First-principles data

- Zr2PtNiSi2 in R3m: WC directionally averaged hole effective mass (harmonic mean) 0.861 m₀
- ruthenium diboride in Pmmn: TPSS (remark: doubtful: it includes the strain energy of another functional's geometry) heat of formation -0.3 eV atom⁻¹
- CsO2Cl in Cmcm, -3% biaxial strain in the (100) plane: HSE06 hybrid DFT calculated minimum direct energy gap 4.581 eV, directionally averaged hole effective mass (harmonic mean) 2.201 m₀, ΔE vs. the undeformed cell 2.885 meV/atom, average in-plane stress (tensile positive) -0.543 GPa
- Pt3Al in Pm-3m, (111)-plane biaxial strain: +2%: GW (G0W0@PBEsol) average DOS within approximately ±0.2 eV of the Fermi level 0.564 states/eV per atom, Fermi-surface average of v_F 3.827 10⁵ m/s